DFT results

Within PBE0, InAlSbAs (Pmm2) is found to have a calculated band gap of 1.23 eV.

Within MS2, a two-dimensional structure of ScBiSe2Te (remark: doubtful) is found to have an ionization potential of 4.83 eV.

Within PET-OMAD-S (machine-learned potential), ZrTaW (Imma, orthorhombic) is found to have a formation energy of 0.33 eV/atom.

TiVGe2Si2 (P2, monoclinic) (m/n superlattice, m = 2, n = 2) was studied in SevenNet-l3i5 (machine-learned potential), where its volume equals 14.4 Å³/atom.

Within HSE, a two-dimensional structure of BiSbSe3 (2L, θ = 180°, Se atop Sb) (remark: doubtful) is found to have an electron affinity of 4.85 eV.

Ba2CuO2Te (P4/mmm) was studied in WC, where its density of states within about 0.4 eV of the Fermi level equals 0.315 states/eV per atom.

Within PBE+D3(BJ), a two-dimensional structure of indium(II) sulfide is found to have an ionization potential of 6.41 eV.

A two-dimensional structure of MoSSe (2L, θ = 180°, S atop Mo) was studied in r²SCAN (remark: doubtful), where its electron affinity equals 3.70 eV.

NbWSe2Te2 (P3m1) was studied in GGA-PBE (remark: doubtful: it includes the strain energy of another functional's geometry), where its formation energy equals -0.44 eV/atom.

Within DFT-LDA, MnCuCdAl (P4mm, tetragonal) is found to have a magnetic moment of 0.63 μB/atom.

A sheet of BiSbSeTe2 (two layers, parallel, Te over Te) was studied in HSE (remark: doubtful), where its electron affinity equals 4.22 eV.

A two-dimensional structure of stannic sulfide was studied in r²SCAN (remark: doubtful: it includes the strain energy of another functional's geometry), where its formation energy equals -0.48 eV/atom.

Within HSE06@PBE, a sheet of InGaS2 (two layers, parallel, S over a hollow) (remark: doubtful) is found to have an electron affinity of 3.94 eV.

Within optB88-vdW, NbMoS4 (P-6m2, hexagonal) (remark: doubtful) is found to have a density of states within about 0.4 eV of the Fermi level of 0.365 states/eV per atom.

Within DFT-LDA, a two-dimensional structure of GeBiSbTe4 (remark: doubtful) is found to have an ionization potential of 5.43 eV.

Within PBE+D3+SOC, a two-dimensional structure of ordered GaSe0.5S0.5 (2L, θ = 180°, S atop Se) is found to have a calculated band gap of 1.82 eV.